Computed values

1. Al2Sc3BN6 (Cm): PET-OMAD-S (machine-learned potential) (remark: without LO-TO splitting) maximum zone-center phonon frequency (no LO-TO splitting) 1005 1/cm
2. rutile titanium(IV) oxide (P4_2/mnm), +1.5% biaxial strain in the (001) plane: GFN1-xTB (tight binding) (remark: without LO-TO splitting) maximum zone-center phonon frequency (no LO-TO splitting) 640 1/cm; vs lab value: unstrained TiO2 (rutile, P42/mnm): highest zone-centre phonon = 24.78 THz (B2g mode, Raman scattering)
3. WC-type niobium(III) nitride (P-6m2), at 5 GPa: PBE (remark: without LO-TO splitting) maximum zone-center phonon frequency (no LO-TO splitting) 540 1/cm
4. Al12Ta (Im-3): PET-OMat-S (machine-learned potential) (remark: without LO-TO splitting) maximum zone-center phonon frequency (no LO-TO splitting) 336 1/cm